[HSE06] LaY3Te4 (Cmmm), neutral N interstitial, 48-atom cell: near-Fermi-level density of states (DOS, window half-width ≈ 0.4 eV) = 0.487 states/eV per atom
[PBEsol] Ag3Rh2Mg4 (P-3m1, No. 164): near-Fermi-level density of states (DOS, window half-width ≈ 0.4 eV) = 0.310 states/eV per atom
[LAK] orthorhombic chromium monoboride: near-Fermi-level density of states (DOS, window half-width ≈ 0.4 eV) = 0.601 states/eV per atom
[N12] Zr3In2Al (P4/mmm), Sn substituting for Al, 1 in 4: near-Fermi-level density of states (DOS, window half-width ≈ 0.4 eV) = 0.694 states/eV per atom
[HSE06] AuPdLa2Mg4 (Amm2, No. 38), platinum replacing gold, 1 in 4: near-Fermi-level density of states (DOS, window half-width ≈ 0.4 eV) = 0.479 states/eV per atom
[BEEF-vdW] SnGe3 (R-3m), Al substituting for Sn, 1 in 8: near-Fermi-level density of states (DOS, window half-width ≈ 0.4 eV) = 0.132 states/eV per atom
[LDA] 2H-niobium diselenide (P63/mmc, No. 194), titanium replacing niobium, 1 in 8: near-Fermi-level density of states (DOS, window half-width ≈ 0.4 eV) = 0.734 states/eV per atom, M_tot per cell = 0.001 μ_B, maximum local spin moment = 0.001 μ_B
[r²SCAN+SOC] CsCl-type PdSc, cadmium replacing palladium, 1 in 16: near-Fermi-level density of states (DOS, window half-width ≈ 0.4 eV) = 0.651 states/eV per atom
[PBEsol] Tb2Co2I (P63/mmc), neutral I vacancy, 30-atom cell: near-Fermi-level density of states (DOS, window half-width ≈ 0.4 eV) = 3.298 states/eV per atom, spin polarisation near the Fermi level = -75.66 %, M_tot per cell = 75 μ_B, maximum local spin moment = 5.867 μ_B
[LDA] Al3FeSi2 (I4cm, No. 108), manganese replacing iron, 1 in 4: near-Fermi-level density of states (DOS, window half-width ≈ 0.4 eV) = 0.262 states/eV per atom
[PBEsol] AlZnMg (P-62m, No. 189), cadmium replacing magnesium, 16.7% Cd: near-Fermi-level density of states (DOS, window half-width ≈ 0.4 eV) = 0.344 states/eV per atom
[HSE06] Al4La (I4/mmm, No. 139), neutral boron at an interstitial site, 25-atom cell: near-Fermi-level density of states (DOS, window half-width ≈ 0.4 eV) = 0.351 states/eV per atom
[revTPSS] Mg12PtIn3 (P4/mmm): near-Fermi-level density of states (DOS, window half-width ≈ 0.4 eV) = 0.419 states/eV per atom
[SOGGA] BiAg3Ca4 (R-3m, No. 166): near-Fermi-level density of states (DOS, window half-width ≈ 0.4 eV) = 0.527 states/eV per atom
[HSE06] GaLa2Si3 (Fmmm, No. 69), potassium replacing lanthanum (next to 4 Ga and 8 Si), 25% K: near-Fermi-level density of states (DOS, window half-width ≈ 0.4 eV) = 0.394 states/eV per atom
[GAM] Ru4Nb4C3N (I4mm, No. 107): near-Fermi-level density of states (DOS, window half-width ≈ 0.4 eV) = 0.659 states/eV per atom